Within vdW-DF-C09, the (100) surface of AgAl (space group C2/m) (4.1 Å film) is found to have an E_vac − EF of 4.17 eV.